First-principles data

Crystal & Case & Theory & Remark & Result \\
\hline
diamond cubic silicon & Al_i center, charge +1, defect conc. 1E20 cm-3, w/o free-carrier scattering & PBEsol (partly with r2SCAN force constants) + T-matrix and Boltzmann transport & the same calculation in r2SCAN missed its lab check on dopants that give free carriers; from a small supercell, whose images affect the defect strongly & mean phonon-defect scattering rate (1 THz) 0.063 ns⁻¹; mean phonon-defect scattering rate (1.5 THz) 0.40 ns⁻¹; mean phonon-defect scattering rate (2 THz) 1.9 ns⁻¹; mean phonon-defect scattering rate (3 THz) 66 ns⁻¹; mean phonon-defect scattering rate (4 THz) 63 ns⁻¹; mean phonon-defect scattering rate (6 THz) 53 ns⁻¹ \\
gas-phase reaction CH3CH(CH3)CHC(CH3)CH3 → CH3CHCHC(CH3)CH3 + CH3 & - & ωB97M-V//PBE0-D3(BJ) & - & reaction enthalpy at 298 K 303.9 kJ/mol \\
amorphous In-Ga-Zn oxide (In:Ga:Zn = 3:1:2) & O atom (bonded to 3 In; 2.73 Å from the defect) at interstitial H (charge -1; as a hydroxyl; nearest metals Zn at 2.3 Å, In at 2.4 Å, In at 2.7 Å, In at 2.8 Å and In at 3.0 Å) & LAK on r2SCAN geometries & such values missed their lab check; a learned potential made the glass; metals trap two of the electrons, and in HSE06 such forms are almost never as stable as charge +1; includes a lasting rearrangement of the glass & quadrupole coupling C_Q of ¹⁷O 4.54 MHz \\
reaction Mo(acac)2* + O* → Mo(acac)* + CH3C(O)2CHC(CH3)O* on Mo(321) & acac: acetylacetonate & r2SCAN+rVV10//rev-vdW-DF2 & this method puts whole depositions too far uphill & reaction energy (each species adsorbed separately) 0.45 eV \\
model structure 4 for the SiO2-on-Si(001) system & O atom (bonded to 2 Si at 1.62 Å with an angle of 125°; 7.5 Å into the amorphous SiO2 from the interface) in a stack & hybrid DFT (HSE06) & one small model of the interface & intrinsic-atomic-orbital (IAO) charge of O (ground state) -0.93 e \\
amorphous InGaZnO_x (In/Ga/Zn molar ratio 1/3/2) & O atom (of a hydroxyl; neighbours Zn at 1.99 Å (which has 5 O), Zn at 2.01 Å (4 O); H at 0.969 Å; 0.97 Å from the defect) at interstitial H (charge -1; as a hydroxyl; nearest metals Zn at 2.4 Å, Zn at 2.5 Å, Zn at 2.8 Å, In at 2.9 Å and Ga at 2.9 Å) & DFT (r2SCAN) & such values missed their lab check; a learned potential made the glass; metals trap two of the electrons, and in HSE06 such forms are almost never as stable as charge +1 & quadrupole coupling C_Q of ¹⁷O -6.49 MHz; field-gradient asymmetry η 0.30 \\
amorphous HfO2 with 6.7 OH per nm² & HfCl4 adsorbed on a full inhibitor layer of trimethoxy(phenyl)silane (bound by SiPh(OMe)3 + H* → SiC8H11O2* + CH4O; 2.5 per nm²), less one molecule per cell,, 1.19 nm² cell & transition-state theory on r2SCAN+rVV10 & not checked against measurements; one patch of a glass that a learned potential made; the reference layer relaxed to a lower form; with estimated vibrations & Arrhenius activation energy of molecular desorption (250 °C) 2.53 eV; log10 of the prefactor of molecular desorption in s⁻¹ (250 °C) 18.3; log10 of the rate constant of molecular desorption in s⁻¹ (150 °C) -11.8; log10 of the rate constant of molecular desorption in s⁻¹ (250 °C) -6.0; log10 of the rate constant of molecular desorption in s⁻¹ (350 °C) -2.1 \\
H-covered Si(001)-2×1 & reaction Si2H6(g) + H* → SiH3* + SiH4(g) (exchange with a surface group; the two bonds swap partners) at a surface Ge atom next to Ge, 2.36 nm² cell & r2SCAN+rVV10 & - & zero-point correction to the activation barrier (from the adsorbed state) -0.05 eV; zero-point correction to the transition-state energy (relative to the separated reactants) -0.01 eV; zero-point correction to the adsorption energy before reaction 0.04 eV; zero-point correction to the reaction energy (from the separated reactants to the separated products) 0.00 eV \\
the gas-phase reaction CH3CH2OH + cyclo[OSiH2OSiH2OSiH2OSiH2] → CH3CH2OSiH2OSiH2OSiH2OSiH2OH & second reactant: a molecular model of a siloxane ring of four Si; surface modeled: silica & PBE0-D3(BJ)//ωB97X-D3(BJ) & not checked against measurements & activation enthalpy at 298 K (from separated reactants, singlet path) 81.1 kJ/mol \\
the gas-phase ion-pair formation e⁻ + SiH3(OMe) → SiH3⁻ + OCH3⁺ (rearranged) + e⁻ & - & ωB97M-V//ωB97X-D3(BJ) & not checked against measurements & thermochemical threshold energy at 0 K 10.41 eV \\
the gas-phase dissociative ionization e⁻ + BMe2(StBu) → BMe2 + StBu⁺ (rearranged) + 2 e⁻ & - & PBE0-D3(BJ)//ωB97X-D3(BJ) & not checked against measurements & thermochemical threshold energy at 0 K 10.71 eV \\
amorphous InGaZnO_x (In/Ga/Zn molar ratio 4/2/3) & O atom (bonded to 4 In; 3.86 Å from the defect) at an O vacancy (charge +2; the missing O was bonded to 1 In, 1 Ga and 2 Zn; nearest metals Zn at 2.1 Å, In at 2.5 Å, Ga at 2.6 Å, Zn at 2.7 Å and Zn at 3.5 Å) & LAK on r2SCAN geometries & such values missed their lab check; a learned potential made the glass; includes a lasting rearrangement of the glass & quadrupole coupling C_Q of ¹⁷O 1.96 MHz \\